zircon (ZrSiO4), Mo dopant on a Si site / r²SCAN (remark: the spin is unsure) / unpaired electrons (charge +2): 0.0 / unpaired electrons (charge +1): 1 / unpaired electrons (charge 0): 2 / unpaired electrons (charge -1): 3 / unpaired electrons (charge -3): 1 / unpaired electrons (charge -4): 0.0
surface reaction CHCCHCHO_ads → CCHCHO_ads + CH_ads over Pt(111) / RPBE//rev-vdW-DF2 (remark: not checked against measurements) / reaction energy (each species adsorbed separately): -0.74 eV
OsAl (Pm-3m), Sn migration by the vacancy mechanism, on Os's site, paired with a vacancy of Os, rich limits set by the pure elements or spontaneous vacancies, ignoring other compounds / RPBE on r²SCAN geometries (remark: the same calculation in r2SCAN missed its lab check; an upper bound; diffusion in real samples may be far faster) / activation energy of diffusion with equilibrium vacancies (Os-rich): 3.94 eV / activation energy of diffusion with equilibrium vacancies (Al-rich): 3.21 eV
decomposition of surface-bound SiH4 to surface-bound SiH3 and H on Ir(211) with 3.7 coadsorbed Si atoms per nm², simulation cell of 1.09 nm² in the surface plane / optB88-vdW//rev-vdW-DF2 (remark: the same calculation in rev-vdW-DF2 missed its lab check on clean surfaces' barriers; no saddle was found on the path; a reactant or product has no intact minimum; further bonds break past the saddle) / energy of the proposed path's top relative to the gas-phase reactant: -0.20 eV
reaction of Al(C2H5)F2 with HF to form AlF3 and C2H6 in the gas phase / r²SCAN-D4//ωB97X-D3(BJ) / reaction enthalpy at 298 K: -174.9 kJ/mol
amorphous In-Ga-Zn oxide (In:Ga:Zn = 2:3:1), In atom (bonded to 5 O and 1 H; to 6 O without the defect; 2.03 Å from the defect) at an O vacancy holding two H (charge 0; as two H on metals; the missing O was bonded to 1 In, 2 Ga and 1 Zn; nearest metals Ga at 2.0 Å, Ga at 2.2 Å, In at 2.3 Å, Zn at 2.8 Å and Ga at 3.4 Å) / r²SCAN (remark: not checked against measurements; a learned potential made the glass; with the core hole its sign may differ) / initial-state In 1s binding-energy shift (relative to its element's mean in the defect-free film): 0.21 eV / initial-state In 1s binding-energy shift (relative to the same atom without the defect): 0.45 eV
amorphous mixed oxide of indium, gallium and zinc in the atomic proportions 1:3:6, O atom (bonded to 2 Ga and 2 Zn; to 1 Ga and 2 Zn without the defect; 3.80 Å from the defect) at an O vacancy with one H 3.6 Å away (charge -1; as H on metal; the missing O was bonded to 4 Zn; the metals nearest to the vacant site are Zn at 1.6 Å, In at 1.6 Å, Zn at 1.9 Å, Zn at 3.3 Å and Zn at 3.5 Å) / HSE06 on r²SCAN geometries (remark: such values missed their lab check; a learned potential made the glass; metals trap two of the electrons, and in HSE06 such forms are almost never as stable as charge +1) / quadrupole coupling C_Q of ¹⁷O: 2.00 MHz
Ta(110) with 3.3 Br/nm² on the terrace, etch step *TaBr + *Br → TaBr2(g) (the Ta is an adatom, and takes Br from the terrace), lateral cell area of 1.23 nm² / rev-vdW-DF2//r²SCAN+rVV10 (remark: not checked against measurements; the open-shell product is less sure) / desorption energy of the gaseous product: 5.44 eV / desorption energy of the gaseous product (from its lowest adsorbed form found): 5.79 eV
AlN, Si dopant on an Al site complexed with a N interstitial, charge +1, Cs symmetry, local vibrational mode: the 2nd highest of 2, mostly of atoms other than the defect's N and Si, in a phonon gap / r²SCAN (remark: its lab check passed, but had no case like this) / isotope shift of the harmonic wavenumber (³⁰Si in place of ²⁸Si at the defect's Si): -0.7 cm-1
β-Si3N4(0001) with a mixed termination of 6.0 NH2 nm⁻² and 6.0 NH nm⁻², etch step (*N)2(*NH)TiF + HF(g) → (*N)2TiF2···*NH2 (HF adding across the Ti-N back bond (to *NH); Ti in place of the reacting Si atom), periodic slab with a lateral area of 1.50 nm² / transition-state theory on HSE06-D3(BJ)//r²SCAN+rVV10 with a CCSD(T) cluster correction (remark: r2SCAN+rVV10 missed its lab check on barriers) / log10 of the rate of crossing the barrier in s⁻¹ (from the gas at 1 Torr, per free site, 250 °C): 1.6 / log10 of the rate of crossing the barrier in s⁻¹ (from the gas at 1 Torr, per free site, 600 °C): 2.1 / log10 of the rate constant of crossing the barrier in s⁻¹ (from the adsorbed state, 25 °C): -0.3 / log10 of the rate constant of crossing the barrier in s⁻¹ (from the adsorbed state, 250 °C): 5.3 / log10 of the rate constant of crossing the barrier in s⁻¹ (from the adsorbed state, 600 °C): 8.3
bare Pd(111), Hf atom (bonded to 4 N, and to 2 Pd of the surface) of intact adsorbed Hf(NMe2)4, coverage 0.95 per nm² / PBEsol ΔSCF on r²SCAN+rVV10 geometries (remark: not checked against measurements; less sure for a transition metal in a compound) / core-level Hf 4f7/2 binding-energy shift (relative to Hf bonded to 4 N in gaseous Hf(NMe2)4, after adding the adsorbate-free surface's work function): 0.38 eV
gaseous SeMe(NHtBu)⁻, doublet, in loosely held pieces, anion of: (tert-butylamido)(methyl)selenium / ωB97X-D3(BJ) (remark: the ion is at best metastable) / zero-point energy: 4.686 eV
HBr on the SrO-terminated, hydroxylated tetragonal SrTiO3(001) surface (3.3 nm⁻² OH bridging two Sr atoms, 3.3 nm⁻² lattice OH), molecular adsorbate, areal density 0.83 nm⁻² / r²SCAN+rVV10 (remark: the real surface's reconstruction is left out; the surface is metastable, as it has a lower form; at best metastable, as a reacted form is lower in r2SCAN+rVV10) / shortest bond from adsorbate Br to surface Sr: 3.51 Å / largest change in Br-H bond length on adsorption: 0.014 Å
a shorted capacitor of polar (Pca21) Hf0.5Zr0.5O2 (111) between Ir(111) electrodes, 6 cation planes thick, ordered alloy, fcc Ir strained to fit the film, abrupt single-domain model, polarization counted from cubic fluorite, with 1/2 N added for each outermost cation at its top interface, polarized toward the top interface / TASK on r²SCAN+rVV10 geometries (remark: the same calculation in HSE06 missed its lab check) / electron barrier (interface that the polarization points away from): 2.58 eV / electron barrier (interface that the polarization points toward): 2.74 eV / hole barrier (interface that the polarization points away from): 2.75 eV / hole barrier (interface that the polarization points toward): 2.59 eV
solid Cr(C11H14)(CO)3 (C11H14 has SMILES CC1Cc2ccccc2C1C), crystal of discrete molecules, P212121, 4 f.u. per primitive cell / PBE0-D4//rev-vdW-DF2 (remark: the same calculation in rev-vdW-DF2 missed its lab check on differences between like compounds; melting and decomposition are ignored; this method overstates metal-organics' vapor pressures, on average over tenfold) / log10 of the vapor pressure in Pa (25 °C): -0.4 / log10 of the vapor pressure in Pa (50 °C): 0.9 / log10 of the vapor pressure in Pa (100 °C): 3.0 / log10 of the vapor pressure in Pa (150 °C): 4.6 / sublimation temperature at a vapor pressure of 1 Torr: 350 K
wurtzite AlN with 8.33% Be and 8.33% Hf on the cation sublattice, stress-free, one Al40Be4Hf4N48 SQS, homogeneous ferroelectric reversal along the path through the layered-hexagonal nonpolar reference / DFT-LDA (remark: the same calculation in r2SCAN+rVV10 missed its lab check; real films switch at far lower fields) / intrinsic coercive field from the path's steepest slope (forward): 18.2 MV/cm / intrinsic coercive field from the path's steepest slope (backward): 19.1 MV/cm
rutile GeO2 (P42/mnm, no. 136), Cd dopant on a Ge site, lowest-energy structure taken separately for each charge / HSE (remark: the supercell may bias an open shell's anisotropy; not checked against measurements) / change in formation energy at a hydrostatic volume change of -1.5% (charge -1, Fermi level at the valence band top): 320 meV / change in formation energy at a hydrostatic volume change of +1.5% (charge -1, Fermi level at the valence band top): -308 meV / change in formation energy at -2% biaxial strain in the (001) plane (charge -1, Fermi level at the valence band top): 595 meV / change in formation energy at +2% biaxial strain in the (001) plane (charge -1, Fermi level at the valence band top): -482 meV / change in formation energy at -1% strain under uniaxial stress along [100] (charge -1, Fermi level at the valence band top): 77 meV / change in formation energy at +1% strain under uniaxial stress along [100] (charge -1, Fermi level at the valence band top): -72 meV
hydroxylated (0001) surface of hexagonal La2O3 with 10.0 OH groups per nm², surface O atom (bonded to 2 La, and to Si of the adsorbate; 0.1 Å above the adsorbate-free surface's top heavy atom) beside reacted SiHCl3 (split into Cl2HSi (on O) and Cl (on La)), adsorbed at a surface density of 0.83 × 10¹⁴ per cm² / r²SCAN on r²SCAN+rVV10 geometries (remark: one of several forms of this termination; the surface is metastable, as it has a lower form; other products may be lower) / Bader charge of O (ground state): -1.55 e
defect-free freestanding 1H-MoS2 monolayer with one C atom on it / HSE06-D3(BJ) on r²SCAN+rVV10 geometries (remark: r2SCAN+rVV10 missed the one such barrier measured; bonds of the sheet break open; a trap on the path costs more to leave; only between two bound sites, not for getting free; partly strain, at r2SCAN+rVV10's lattice constant) / barrier to pass through the sheet from where it lands: 0.70 eV
amorphous mixed oxide of indium, gallium and zinc in the atomic proportions 10:1:1, In atom (neighbours O at 2.02, 2.10, 2.11, 2.12 and 2.33 Å; nearest metal In at 3.09 Å; 4.46 Å from the defect) at an O vacancy (charge +1; the missing O was bonded to 3 In; nearest metals In at 2.2 Å, In at 2.3 Å, In at 2.8 Å, Zn at 3.6 Å and In at 3.7 Å) / HSE06 on r²SCAN geometries (remark: not checked against measurements; a learned potential made the glass; it may ionize in a larger cell; this method's Ga and In couplings were 30 to 70% too small in two measured radicals; the isotropic part lacks core polarization; this form is never the stable one in HSE06) / isotropic ¹¹⁵In hyperfine coupling: 82.1 MHz / principal ¹¹⁵In hyperfine value (smallest in size): 77.8 MHz / principal ¹¹⁵In hyperfine value (middle in size): 78.2 MHz / principal ¹¹⁵In hyperfine value (largest in size): 90.2 MHz
aqueous-phase hydrolytic Si–Br bond scission facilitated by HF in the Si(SiH3)3–Br cluster representing a halogen-etched Si surface, extra explicit waters: 3, etchant: 1 M, mechanism: associative / PBE0-D3(BJ)/SMD//B3LYP-D4 (remark: this method missed its lab check; the change with temperature is unreliable; another of the molecules may react from a side branch more easily; rough, as its top isn't a saddle) / log10 of the Eyring rate per bond in s⁻¹ (80 °C, 1 mol/L of etchant): 5.5
polar orthorhombic (Pca21) Hf0.5Zr0.5O2 with Sr on 6.25% of the cation sites and compensating vacancies on 3.12% of the O sites, (111) film at 0% biaxial strain, one quasi-random Hf15Zr15Sr2O62 cell, uniform polarization reversal with the polar and spacer layers swapping roles / r²SCAN+rVV10 (remark: this method missed its lab check; real films switch at far lower fields) / intrinsic coercive field from the path's steepest slope (forward): 6.1 MV/cm / intrinsic coercive field from the path's steepest slope (backward): 2.2 MV/cm
RhSi (Pnma, no. 62), I bound to the Si vacancy, iodine with 6 Rh and 4 Si in its coordination shell / r²SCAN (remark: not checked against measurements; the lowest interstitial has a host atom off its site, which may take a high barrier to reach; the small cell strains the interstitial, raising its energy) / binding energy of interstitial I to the vacancy (positive if they attract, without zero-point energy): 5.30 eV / binding energy of interstitial I to the vacancy (positive if they attract, with zero-point energy): 5.30 eV
decomposition of surface-bound Al(CH2CHCH2)(CH3) to surface-bound Al(CH3) and CH2CHCH2 on aluminum-terminated Ni2Al3(10-11) / harmonic transition-state theory on RPBE//rev-vdW-DF2 / log10 of the forward rate constant in s⁻¹ (200 °C): 10.1 / log10 of the forward rate constant in s⁻¹ (300 °C): 10.6 / log10 of the forward rate constant in s⁻¹ (400 °C): 11.0 / log10 of the backward rate constant in s⁻¹ (300 °C, per site at unit coverages): 3.3